Calculated properties

According to r2SCAN+rVV10, amorphous B$_{0.67}$Si$_{0.33}$O$_{0.67}$N$_{0.67}$ (remark: a learned potential made the glass) has a harmonic specific heat at 500 K of 1.14 J/(g K) and a harmonic specific heat at 600 K of 1.24 J/(g K).
At the r2SCAN+rVV10 level, amorphous Sb23Ge9In5Se63 (remark: a learned potential made the glass) shows a harmonic specific heat at 500 K of 0.273 J/(g K) and a harmonic specific heat at 600 K of 0.274 J/(g K).
According to r2SCAN+rVV10, amorphous Sb50Ga13Si7S30 (remark: a learned potential made the glass; the alloy has partly unmixed) has a harmonic specific heat at 500 K of 0.297 J/(g K) and a harmonic specific heat at 600 K of 0.299 J/(g K).
At the r2SCAN+rVV10 level, amorphous SiO$_{2}$–Al$_{2}$O$_{3}$–B$_{2}$O$_{3}$ (76.5 mol% SiO$_{2}$, 19.1 mol% Al$_{2}$O$_{3}$, 4.3 mol% B$_{2}$O$_{3}$) (remark: a learned potential made the glass) shows a harmonic specific heat at 500 K of 0.994 J/(g K) and a harmonic specific heat at 600 K of 1.06 J/(g K).
According to r2SCAN+rVV10, amorphous HfO$_{2}$–ZrO$_{2}$–SiO$_{2}$ (50 mol% HfO$_{2}$, 31 mol% ZrO$_{2}$, 19 mol% SiO$_{2}$) (remark: a learned potential made the glass) has a harmonic specific heat at 500 K of 0.422 J/(g K) and a harmonic specific heat at 600 K of 0.438 J/(g K).
According to r2SCAN+rVV10, amorphous SnO$_{2}$–SiO$_{2}$ (71 mol% SnO$_{2}$, 29 mol% SiO$_{2}$) (remark: a learned potential made the glass) has a harmonic specific heat at 500 K of 0.516 J/(g K) and a harmonic specific heat at 600 K of 0.539 J/(g K).
At the r2SCAN level, amorphous Co$_{67}$Fe$_{11}$Y$_{10}$B$_{12}$ (at.%) (remark: a learned potential made the glass) shows a harmonic specific heat at 100 K of 0.235 J/(g K), a harmonic specific heat at 150 K of 0.314 J/(g K), a harmonic specific heat at 200 K of 0.358 J/(g K), a harmonic specific heat at 250 K of 0.384 J/(g K), a harmonic specific heat at 300 K of 0.400 J/(g K) and a harmonic specific heat at 400 K of 0.418 J/(g K).
According to r2SCAN+rVV10, amorphous Si$_{0.7}$Ca$_{0.24}$B$_{0.06}$O$_{0.41}$N$_{0.88}$ (remark: a learned potential made the glass) has a harmonic specific heat at 500 K of 0.930 J/(g K) and a harmonic specific heat at 600 K of 0.990 J/(g K).
At the r2SCAN+rVV10 level, amorphous H$_{7.7}$N$_{50.2}$Si$_{42.1}$ (ρ = 2.9 g/cm³) (remark: a learned potential made the glass) shows a harmonic specific heat at 500 K of 0.997 J/(g K) and a harmonic specific heat at 600 K of 1.07 J/(g K).
At the r2SCAN+rVV10 level, amorphous Ge$_{25}$Te$_{37}$Se$_{38}$ (at.%) (remark: a learned potential made the glass) shows a harmonic specific heat at 100 K of 0.191 J/(g K), a harmonic specific heat at 150 K of 0.222 J/(g K), a harmonic specific heat at 200 K of 0.237 J/(g K), a harmonic specific heat at 250 K of 0.245 J/(g K), a harmonic specific heat at 300 K of 0.250 J/(g K) and a harmonic specific heat at 400 K of 0.255 J/(g K).
At the r2SCAN+rVV10 level, amorphous SiO$_{2}$–La$_{2}$O$_{3}$–B$_{2}$O$_{3}$–P$_{2}$O$_{5}$ (66.7 mol% SiO$_{2}$, 14 mol% La$_{2}$O$_{3}$, 12.7 mol% B$_{2}$O$_{3}$, 6.7 mol% P$_{2}$O$_{5}$) (remark: a learned potential made the glass) shows a harmonic specific heat at 100 K of 0.234 J/(g K), a harmonic specific heat at 150 K of 0.342 J/(g K), a harmonic specific heat at 200 K of 0.431 J/(g K), a harmonic specific heat at 250 K of 0.504 J/(g K), a harmonic specific heat at 300 K of 0.566 J/(g K) and a harmonic specific heat at 400 K of 0.660 J/(g K).
At the r2SCAN+rVV10 level, amorphous ZnO–Ga$_{2}$O$_{3}$ (88.3 mol% ZnO, 11.7 mol% Ga$_{2}$O$_{3}$) (remark: a learned potential made the glass) shows a harmonic specific heat at 500 K of 0.569 J/(g K) and a harmonic specific heat at 600 K of 0.585 J/(g K).
According to r2SCAN+rVV10, amorphous Al$_{2}$O$_{3}$–P$_{2}$O$_{5}$–SiO$_{2}$ (70.9 mol% Al$_{2}$O$_{3}$, 10.9 mol% P$_{2}$O$_{5}$, 18.2 mol% SiO$_{2}$) (remark: a learned potential made the glass) has a harmonic specific heat at 500 K of 0.997 J/(g K) and a harmonic specific heat at 600 K of 1.06 J/(g K).
According to r2SCAN+rVV10, amorphous ZrO$_{2}$–TiO$_{2}$–La$_{2}$O$_{3}$–SrO (46.3 mol% ZrO$_{2}$, 28.2 mol% TiO$_{2}$, 13 mol% La$_{2}$O$_{3}$, 12.4 mol% SrO) (remark: a learned potential made the glass) has a harmonic specific heat at 500 K of 0.525 J/(g K) and a harmonic specific heat at 600 K of 0.541 J/(g K).
At the r2SCAN+rVV10 level, amorphous SiO$_{2}$–CaO–ZrO$_{2}$ (58 mol% SiO$_{2}$, 33 mol% CaO, 9 mol% ZrO$_{2}$) (remark: a learned potential made the glass) shows a harmonic specific heat at 500 K of 0.856 J/(g K) and a harmonic specific heat at 600 K of 0.901 J/(g K).
At the r2SCAN level, amorphous Co76P24 (remark: a learned potential made the glass) shows a harmonic specific heat at 100 K of 0.233 J/(g K), a harmonic specific heat at 150 K of 0.326 J/(g K), a harmonic specific heat at 200 K of 0.378 J/(g K), a harmonic specific heat at 250 K of 0.409 J/(g K), a harmonic specific heat at 300 K of 0.427 J/(g K) and a harmonic specific heat at 400 K of 0.448 J/(g K).
According to r2SCAN+rVV10, amorphous Al$_{2}$O$_{3}$–SiO$_{2}$–HfO$_{2}$–ZrO$_{2}$ (24.2 mol% Al$_{2}$O$_{3}$, 38.5 mol% SiO$_{2}$, 26.1 mol% HfO$_{2}$, 11.2 mol% ZrO$_{2}$) (remark: a learned potential made the glass) has a harmonic specific heat at 500 K of 0.623 J/(g K) and a harmonic specific heat at 600 K of 0.655 J/(g K).
According to r2SCAN+rVV10, amorphous Sb25As5Te45Se25 (remark: a learned potential made the glass) has a harmonic specific heat at 500 K of 0.222 J/(g K) and a harmonic specific heat at 600 K of 0.222 J/(g K).
At the r2SCAN+rVV10 level, amorphous SiO$_{2}$–B$_{2}$O$_{3}$ (95.3 mol% SiO$_{2}$, 4.7 mol% B$_{2}$O$_{3}$) (remark: a learned potential made the glass; the cells have voids) shows a harmonic specific heat at 500 K of 0.984 J/(g K) and a harmonic specific heat at 600 K of 1.05 J/(g K).
At the r2SCAN level, amorphous W$_{72}$Ti$_{28}$ (at.%) (remark: a learned potential made the glass; some cells are partly ordered) shows a harmonic specific heat at 500 K of 0.168 J/(g K) and a harmonic specific heat at 600 K of 0.169 J/(g K).
At the r2SCAN+rVV10 level, amorphous In$_{2}$O$_{3}$-ZnO-SnO$_{2}$ (molar ratio 47.1:32.4:20.6) (remark: a learned potential made the glass) shows a harmonic specific heat at 100 K of 0.174 J/(g K), a harmonic specific heat at 150 K of 0.251 J/(g K), a harmonic specific heat at 200 K of 0.309 J/(g K), a harmonic specific heat at 250 K of 0.351 J/(g K), a harmonic specific heat at 300 K of 0.381 J/(g K) and a harmonic specific heat at 400 K of 0.418 J/(g K).
At the r2SCAN+rVV10 level, amorphous Si$_{0.64}$Ca$_{0.23}$Zr$_{0.13}$O$_{0.81}$N$_{0.64}$ (remark: a learned potential made the glass) shows a harmonic specific heat at 100 K of 0.220 J/(g K), a harmonic specific heat at 150 K of 0.356 J/(g K), a harmonic specific heat at 200 K of 0.469 J/(g K), a harmonic specific heat at 250 K of 0.562 J/(g K), a harmonic specific heat at 300 K of 0.637 J/(g K) and a harmonic specific heat at 400 K of 0.747 J/(g K).
At the r2SCAN+rVV10 level, amorphous In$_{2}$O$_{3}$–MgO–WO$_{3}$ (50.4 mol% In$_{2}$O$_{3}$, 28.6 mol% MgO, 21.1 mol% WO$_{3}$) (remark: a learned potential made the glass) shows a harmonic specific heat at 100 K of 0.168 J/(g K), a harmonic specific heat at 150 K of 0.245 J/(g K), a harmonic specific heat at 200 K of 0.305 J/(g K), a harmonic specific heat at 250 K of 0.348 J/(g K), a harmonic specific heat at 300 K of 0.379 J/(g K) and a harmonic specific heat at 400 K of 0.419 J/(g K).
At the r2SCAN+rVV10 level, amorphous H$_{25}$N$_{35}$Si$_{40}$ (ρ = 2.355 g/cm³) (remark: a learned potential made the glass) shows a harmonic specific heat at 100 K of 0.212 J/(g K), a harmonic specific heat at 150 K of 0.378 J/(g K), a harmonic specific heat at 200 K of 0.534 J/(g K), a harmonic specific heat at 250 K of 0.673 J/(g K), a harmonic specific heat at 300 K of 0.793 J/(g K) and a harmonic specific heat at 400 K of 0.975 J/(g K).
According to r2SCAN+rVV10, amorphous As35Ge23Ag5Se37 (remark: a learned potential made the glass) has a harmonic specific heat at 100 K of 0.222 J/(g K), a harmonic specific heat at 150 K of 0.267 J/(g K), a harmonic specific heat at 200 K of 0.288 J/(g K), a harmonic specific heat at 250 K of 0.299 J/(g K), a harmonic specific heat at 300 K of 0.306 J/(g K) and a harmonic specific heat at 400 K of 0.312 J/(g K).
At the r2SCAN level, amorphous Co$_{74}$B$_{19}$P$_{7}$ (at.%) (remark: a learned potential made the glass) shows a harmonic specific heat at 100 K of 0.227 J/(g K), a harmonic specific heat at 150 K of 0.325 J/(g K), a harmonic specific heat at 200 K of 0.385 J/(g K), a harmonic specific heat at 250 K of 0.422 J/(g K), a harmonic specific heat at 300 K of 0.447 J/(g K) and a harmonic specific heat at 400 K of 0.476 J/(g K).
According to r2SCAN, amorphous Fe$_{49}$Co$_{20}$Al$_{16}$B$_{15}$ (at.%) (remark: a learned potential made the glass) has a harmonic specific heat at 500 K of 0.526 J/(g K) and a harmonic specific heat at 600 K of 0.535 J/(g K).
According to r2SCAN+rVV10, amorphous In$_{2}$O$_{3}$–MgO–SnO$_{2}$–WO$_{3}$ (22.7 mol% In$_{2}$O$_{3}$, 33.1 mol% MgO, 23.3 mol% SnO$_{2}$, 20.9 mol% WO$_{3}$) (remark: a learned potential made the glass) has a harmonic specific heat at 500 K of 0.463 J/(g K) and a harmonic specific heat at 600 K of 0.479 J/(g K).
At the r2SCAN+rVV10 level, amorphous Si$_{0.86}$Ca$_{0.14}$O$_{0.59}$N$_{0.85}$ (remark: a learned potential made the glass) shows a harmonic specific heat at 100 K of 0.212 J/(g K), a harmonic specific heat at 150 K of 0.362 J/(g K), a harmonic specific heat at 200 K of 0.494 J/(g K), a harmonic specific heat at 250 K of 0.607 J/(g K), a harmonic specific heat at 300 K of 0.701 J/(g K) and a harmonic specific heat at 400 K of 0.843 J/(g K).
According to r2SCAN+rVV10, amorphous Al$_{0.75}$Si$_{0.16}$Y$_{0.09}$O$_{0.81}$N$_{0.52}$ (remark: a learned potential made the glass) has a harmonic specific heat at 500 K of 0.905 J/(g K) and a harmonic specific heat at 600 K of 0.956 J/(g K).
According to r2SCAN+rVV10, amorphous SiO$_{2}$–Al$_{2}$O$_{3}$–TiO$_{2}$–ZrO$_{2}$ (71.4 mol% SiO$_{2}$, 9.9 mol% Al$_{2}$O$_{3}$, 12.1 mol% TiO$_{2}$, 6.6 mol% ZrO$_{2}$) (remark: a learned potential made the glass) has a harmonic specific heat at 100 K of 0.254 J/(g K), a harmonic specific heat at 150 K of 0.399 J/(g K), a harmonic specific heat at 200 K of 0.519 J/(g K), a harmonic specific heat at 250 K of 0.619 J/(g K), a harmonic specific heat at 300 K of 0.701 J/(g K) and a harmonic specific heat at 400 K of 0.823 J/(g K).
At the r2SCAN level, amorphous Fe76B16Y8 (remark: a learned potential made the glass) shows a harmonic specific heat at 100 K of 0.236 J/(g K), a harmonic specific heat at 150 K of 0.325 J/(g K), a harmonic specific heat at 200 K of 0.376 J/(g K), a harmonic specific heat at 250 K of 0.407 J/(g K), a harmonic specific heat at 300 K of 0.427 J/(g K) and a harmonic specific heat at 400 K of 0.450 J/(g K).